DFT results

r²SCAN+rVV10 run on a-SiO2 terminated by OH at an areal density of 4.1 nm⁻², band of the antisymmetric C-H stretch of CH3 bonded to C (2 modes per cell) at the reacting site after the step (O)2Hf(NEtMe)2* + H2O → (O)2Hf(NEtMe)(OH)* + HNEtMe (earlier: Hf(NEtMe)4 binds at O-H and loses NEtMe as HNEtMe, then the grafted group loses NEtMe as HNEtMe to another O-H), 1.5 nm² per periodic cell (remark: one small patch, and a learned potential made the glass; the product may have lower forms) finished: avg. bond length (stretching bonds) = 1.093 Å, Cartesian harmonic force constant k coupling the two atoms along their bond = 30.0 eV/Å²
r2SCAN run on Hg-substituted GaAs (F-43m, 1.56% Hg occupancy on the Ga site, 3.4×10²⁰ cm⁻³), regularly spaced neutral dopants, constrained to the pristine r2SCAN cell, no SO coupling (remark: not checked against measurements) finished: doping shift ΔEv of the lowest-energy component of the split VB edge = -0.355 eV, VBM spectral weight (lowest split component) = 14 %, change in energy with doping of the next-to-lowest level arising from valence band edge splitting = 0.104 eV, SW of the 2nd-lowest VBM sublevel = 85 %
ωB97X-D3(BJ) run on gas-phase reaction Zr(N(CH3)2)4 + Al(CH3)3 → Zr(N(CH3)2)3(CH3) + Al(N(CH3)2)(CH3)2 finished: entropy change of the reaction at 298 K and 1 bar = -7.6 J/(mol K), ZPE contribution to the enthalpy of reaction = 4.4 kJ mol⁻¹
rev-vdW-DF2 on r²SCAN+rVV10 geometries run on individual V atom on a free-standing 1H-MoTe2 membrane with a single-atom Mo vacancy (remark: not checked against measurements; leaving the opening costs more) finished: barrier to cross the sheet from its most stable binding site = 6.53 eV
BEEF-vdW on rev-vdW-DF2 geometries run on bare Rh(111) substrate, ordered monolayer of the carboxylic acid C3H6O2 (R-COOH → RCOO* + ½ H2, R = ethyl), packing density 5.36 molecules/nm², 1 per supercell (remark: this kind of calculation missed its lab check; such changes were mostly too negative) finished: work function shift ΔΦ on coating = -1.51 eV
optB88-vdW//rev-vdW-DF2 run on surface reaction SiH3Cl* → SiH2Cl* + H* on the silicon-terminated (111) face of C54-phase TiSi2 at an initial CH3CH(CH3)O coverage of 4.4 per nm², slab cell with a surface area of 1.36 nm² (remark: the same calculation in rev-vdW-DF2 missed its lab check on clean surfaces' barriers; the surface itself rearranges; the layer rearranges into a lower form than its reference; an adsorbed state may be short-lived; the layer has a lower arrangement that the search missed; counts from the reactant's rearranged layer; the top may be too high, as its layer is in a higher form than the reactant's; the search may have missed a lower arrangement of the layer) finished: reaction barrier measured from the adsorbed reactant = 0.64 eV
r²SCAN+rVV10 run on amorphous GeSe network, reaction Ge-Ge + H2 → Ge-H + H-Ge of one molecule with one Ge-Ge bond, attack on Ge bonded to 2 Se and 1 Ge at one representative 2.72 Å bond, displacing Ge bonded to 2 Se and 2 Ge at 114°, 115° and 127° to the breaking bond (remark: not checked against measurements; a learned potential made the glass) finished: pre-reaction complex (PRC) formation energy from the free gas molecule and the empty glass host = 0.01 eV
r²SCAN+rVV10 run on O dangling bond (backed by three Hf) near the interface of amorphous HfO2 on monolayer MoS2, 1.4 Å into the amorphous HfO2 from interface 2, total charge 0, reaction: O-H → bare O + H on a nearby anion (remark: one path at one site in one model; only H's modes are counted; not checked against measurements) finished: forward-barrier shift from zero-point motion with hydrogen = -0.117 eV, zero-point energy correction to the forward activation energy, with deuterium = -0.083 eV, zero-point vibrational energy correction to the reverse activation barrier, ordinary hydrogen (¹H) = -0.129 eV, zero-point contribution to the barrier of the back reaction with deuterium = -0.091 eV, reaction-energy shift from zero-point motion for ¹H = 0.012 eV, reaction-energy shift from zero-point motion for ²H = 0.009 eV
r2SCAN run on a-In-Ga-O (cation ratio In:Ga = 2:1), In atom (bonded to 5 O; 2.52 Å from the defect) at interstitial H (charge -1; as H on metal; nearest metals Ga at 1.6 Å, In at 2.5 Å, In at 2.8 Å, In at 3.0 Å and Ga at 3.2 Å) (remark: such values missed their lab check, which had only other elements; a learned potential made the glass; usually not the lowest form at this charge) finished: QCC C_Q for In-115 = 170 MHz, asymmetry parameter η of the electric field gradient tensor = 0.15
PBE0-D3(BJ)/SMD//B3LYP-D4 run on Al–N bond cleavage in Al(OH)2(H2O)-NH2 (a cluster model of AlN) by H3PO4 in aqueous solution, extra explicit waters: 3, etchant: 1 M, path: new group binds to the metal first (remark: this method missed its lab check; the change with temperature is unreliable; the metal has fewer neighbors than in many solids, so may react far more easily than its film; the metal may hold too few waters; ωB97M-V's barriers on metals are below measured ones) finished: base-10 logarithm of the per-bond Eyring rate in s⁻¹ at 80 °C and an etchant concentration of 1 mol L⁻¹ = 7.9, base-10 logarithm of the per-bond Eyring rate in s⁻¹ at 160 °C and an etchant concentration of 1 mol L⁻¹ = 8.2
RPBE run on Al/Re(0001) (single adatom, B step, triangular microfacet) finished: E(step foot) − E(terrace) = -0.583 eV
RPBE on r²SCAN+rVV10 geometries run on one Ti adatom on freestanding perfect 1H-MoS2 monolayer with the in-plane lattice expanded by 6% biaxially (remark: not checked against measurements; may not be converged; a trap on the path costs more to leave; the highest hop lies on one face, not in the crossing) finished: out-of-plane migration barrier through the layer from the landing site = 0.05 eV
r²SCAN ΔSCF on HSE06 geometries run on amorphous ZrO2 film on amorphous Al2O3, O atom (bonded to 2 Al at 1.73 to 1.76 Å with an angle of 115°; 3.3 Å from the defect's centre; 4.7 Å into the amorphous Al2O3 from the other interface) at an O vacancy (charge 0; 5.2 Å into the amorphous Al2O3 from the interface) in a stack (remark: atoms' shifts narrowly missed their lab check; one small model of the interface; includes this model's interface dipole) finished: O 1s chemical shift from the average binding energy in the bulk-like region of the amorphous ZrO2 in the absence of the defect = 0.33 eV
HSE06 ΔSCF on r²SCAN geometries run on CuAu-I ordered As2GaIn, Pt substitutional on Ga, In and Ga in alternate (001) planes (the real alloy is mostly random), charge -1, atom: Ga with 4 As at 2.43 to 2.49 Å, 4.3 Å from the defect (remark: such values missed their lab check, which had only other elements; one k-point can split like atoms by about 0.3 eV) finished: Ga 2p XPS chemical shift relative to the defect-free host = -0.41 eV
ωB97X-D3(BJ) run on Al(CH3CH(CH3)O)(CH3)2(g) + CH3OH(g) → Al(CH3CH(CH3)O)(CH3O)(CH3)(g) + CH4(g) finished: newly formed Al–O bond distance in product 1 = 1.69 Å, Mayer bond index for the Al-O bond formed in the first product = 1.16, Hirshfeld charge of Al in the first product = 0.64 e, H-C bond length in the second product (bond formed by the reaction) = 1.10 Å, BO_Mayer(H–C) of the new bond in product 2 = 1.00
ωB97M-V//ωB97X-D3(BJ) run on gaseous As(NEt2)2(OH), name: bis(diethylamino)(hydroxy)arsine finished: ΔE for cation relaxation from the neutral equilibrium structure = -0.48 eV
HSE06 on r²SCAN+rVV10 geometries run on In-doped wurtzite GaN with In on 16.7% of cation sites, biaxially strained (0%) (0001) film, single Ga40In8N48 SQS, coherent polarization reversal through the layered hexagonal phase (remark: not checked against measurements) finished: ferroelectric switching barrier = 551.4 meV per formula unit
r2SCAN run on a CuInP2S6-type monolayer of CuInP2Se6, at +1% biaxial strain, relaxed from a polar start, dipole pointing up (remark: not checked against measurements) finished: cell parameter a = 6.512 Å, thickness t between the top and bottom planes of atoms = 3.50 Å, 2D polarization Pz (+z upward, normal to the layers) = 3.4 pC/m, change in electrostatic potential from the vacuum below to the vacuum above = 0.384 V, average in-plane 2D stress σ_2D, tensile positive = 0.77 N/m
r²SCAN-D4/SMD//B3LYP-D4 run on Hf–O bond cleavage in Hf(OH)F2-OHf(OH)3 (a cluster model of HfO2) by H3PO4 in aqueous solution, extra explicit waters: 3, etchant: 1 M, path: new group binds to the metal first (remark: this method missed its lab check; the change with temperature is unreliable; the metal has fewer neighbors than in many solids, so may react far more easily than its film; the metal may hold too few waters; ωB97M-V's barriers on metals are below measured ones; forms with a further bridge, which can be much lower, were left out) finished: base-10 logarithm of the per-bond Eyring rate in s⁻¹ at 80 °C and an etchant concentration of 1 mol L⁻¹ = 5.6, base-10 logarithm of the per-bond Eyring rate in s⁻¹ at 160 °C and an etchant concentration of 1 mol L⁻¹ = 6.5
DD-PBE0 on HSE06 geometries run on tetragonal rutile tin dioxide, Zn substitutional on Sn complexed with a Ta substitutional on Sn, charge +1, spin 1, about C1 symmetry, nucleus: Ta with 6 O at 1.86 to 2.09 Å, part of the defect, 4.9 Å from the atom with the most spin (remark: transition-metal guests' couplings missed their lab check; the PAW potential made test molecules' isotropic parts too large; the isotropic part lacks core polarization) finished: Fermi contact term of the ¹⁸¹Ta hyperfine coupling = -0.21 MHz
rev-vdW-DF2 run on adsorbate-free Ru(0001), band of the skeletal bend at Mo bonded to five F and three Ru (mixed with the skeletal bend at Ru bonded to F and 9 Ru; one mode per cell) at the reacting site after the step MoF6 → MoF5* + F*, 1.0 nm² per periodic cell (remark: such values missed their lab check in r2SCAN+rVV10; the product may have lower forms) finished: band position (harmonic approximation) = 305 1/cm
PBEsol run on amorphous InGaZnO4 with 6.9 OH per nm², band of the rock of CH3 bonded to C (mixed with the twist of CH2 bonded to C and Zn; the lower in wavenumber of 2 such; 2 modes per cell) at the reacting site before the step O-H* + O-ZnEt* → (O)2Zn* + C2H6 (earlier: ZnEt2 binds at O-H and loses Et as C2H6), 1.2 nm² cell (remark: not checked against measurements; one small patch, and a learned potential made the glass; rough, from few k-points) finished: absolute IR intensity A per cell (E ∥ surface, both directions summed) = 8.1 km/mol
r²SCAN-D4/SMD//B3LYP-D4 run on aqueous cleavage of the In-O bond of In(OH)2(H2O)-OZn(OH)(H2O)2 (a cluster model of an oxide of In, Ga, Zn or Sn, such as IGZO or ITO) by F⁻, extra explicit waters: 3, etchant: 1 M, path: new group binds to the metal first (remark: this method missed its lab check; the metal has fewer neighbors than in many solids, so may react far more easily than its film; the metal may hold too few waters; ωB97M-V's barriers on metals are below measured ones; forms with a further bridge, which can be much lower, were left out) finished: Gibbs free energy barrier at 25 °C (largest rise from the reactants or any preceding minimum) = 32.3 kJ mol⁻¹, base-10 logarithm of the per-bond Eyring rate in s⁻¹ at 25 °C and an etchant concentration of 1 mol L⁻¹ = 7.1
PBEsol on r²SCAN geometries run on scandium trialuminide (space group Pm-3m), K substitutional on Sc (remark: not checked against measurements) finished: solution energy of K relative to bulk K and bulk Sc = 3.86 eV
DD-RSH-CAM run on AlAs4In3 (space group P-43m), Pt substitutional on Al, atomically ordered alloy (remark: a lower state may be missing) finished: emission FWHM at 300 K for electron capture in charge state +1 = 0.19 eV
r²SCAN+rVV10 run on clean InAs (110), reaction Sb (adatom) + As (top layer) → Sb (top layer) + As (adatom) (incorporation of an adatom), in-plane supercell area 1.57 nm² (remark: not checked against measurements) finished: incorporation energy, with negative values meaning that incorporation is favored = 0.32 eV
r2SCAN run on tetragonal lead titanate, Co in an interstitial position (remark: a lower state may be missing) finished: μ_Co in the PAW sphere at defect charge state q = 0 = 1.34 μB
HSE06 run on zincblende gallium phosphide, Te substitutional on P complexed with a Mg substitutional on Ga, global-minimum configuration found for each charge state (remark: not checked against measurements) finished: lowest eigenvalue of the elastic dipole tensor in charge state 0 (positive for lattice expansion) = 9.7 eV, intermediate eigenvalue of the elastic dipole tensor in charge state 0 (positive for lattice expansion) = 12.4 eV, P1 in the 0 charge state (elastic dipole principal values ordered P1 ≥ P2 ≥ P3, positive for dilatation of the crystal) = 12.4 eV
optB88-vdW on rev-vdW-DF2 geometries run on bare Cu(100) substrate, ordered monolayer of the carboxylic acid C13H23F3O2 (R-COOH → RCOO* + ½ H2, R = 12,12,12-trifluorododecyl), packing density 3.16 molecules/nm², 1 per supercell (remark: not checked against measurements) finished: energy of reaction per attached molecule starting from the unfunctionalised substrate and the gas (negative if downhill) = -2.40 eV
RPBE ΔSCF on r²SCAN+rVV10 geometries run on adsorbate-free Mo(110), surface Mo atom (bonded to 10 Mo, and to C, O and S of the adsorbate; 0.1 Å above the adsorbate-free surface's top heavy atom) beside intact adsorbed COS, adsorbate coverage of 0.89 per nm² (remark: its lab check passed, but had no case like this; partly dissociated, with a bond stretched by over 18%; at best metastable, as a reacted form is lower) finished: BE(Mo 3d5/2) relative to the Fermi edge with single-line experimental calibration = 227.86 eV, XPS chemical shift of Mo 3d5/2 from the substrate component = -0.04 eV
r2SCAN run on a-Ga-Zn-O (cation ratio Ga:Zn = 2:1), Ga atom (bonded to 4 O; to 5 O without the defect; 2.88 Å from the defect) at an O vacancy (charge 0; the missing O was bonded to 3 Ga; nearest metals Ga at 1.3 Å, Ga at 1.8 Å, Ga at 2.9 Å, Zn at 3.4 Å and Ga at 3.5 Å) (remark: such values missed their lab check; a learned potential made the glass; includes a lasting rearrangement of the glass) finished: NQCC C_Q for Ga-71 = 16.5 MHz, asymmetry parameter η of the electric field gradient tensor = 0.56
optB88-vdW//rev-vdW-DF2 run on reaction Ni(acac)2(g) + 6 HCOOH(g) → Ni(s) + 16 CO(g) + 13 H2(g), acac: acetylacetonate (remark: this method missed its lab check, putting depositions too far uphill) finished: E_elec(products) − E_elec(reactants) = 19.89 eV, ΔrG at 200 °C, pi = 1 bar for every gas = 1.69 eV, ΔrG at 300 °C, pi = 1 bar for every gas = -1.37 eV, ΔrG at 400 °C, pi = 1 bar for every gas = -4.45 eV